First-principles data

HSE06 run on Sr3In2P4 [Pnnm] finished: magnetic moment per atom = 0.00 Bohr magnetons per atom
r²SCAN run on triclinic bismuth ruthenium oxide (BiRuO5) [P1, No. 1] finished: magnetic moment per atom = 0.00 Bohr magnetons per atom